Computed values

At the HSE06 level, the (100) surface of Ba2CrO3F (P4/nmm) (3.9 Å film) shows an E_surf of 0.73 J m⁻².
At the r2SCAN+SOC level, an orthorhombic yttrium(III) telluride(0 0 1) slab (Fddd) (6.4 Å film) (remark: doubtful: it includes the strain energy of another functional's geometry) shows an E_surf of 0.45 J m⁻².
At the r2SCAN+D3(BJ) level, an orthorhombic Ag2GeS2Se(1 0 0) slab (Cmc21) (5.9 Å film) shows an E_surf of 0.35 J m⁻².
According to PBEsol, an orthorhombic Sc4ZrN5(0 1 0) slab (Immm) (4.5 Å film) has an E_surf of 1.50 J m⁻².
At the HSE03 level, the (110) surface of Hf3Sb (I-4) (15.7 Å film) (remark: doubtful: it includes the strain energy of another functional's geometry) shows an E_surf of 1.55 J m⁻².
According to r2SCAN, a rocksalt plutonium monoantimonide(0 0 1) slab (12.3 Å film) (remark: doubtful: the cell isn't fully relaxed) has an E_surf of 0.54 J m⁻².
At the SOGGA level, an orthorhombic MgZn2S2Se(1 0 0) slab (Imm2) (11.7 Å film) shows an E_surf of 0.48 J m⁻².
According to r2SCAN, a monoclinic BaAgAsTe3(1 1 0) slab (P21/m) (3.9 Å film) has an E_surf of 0.32 J m⁻².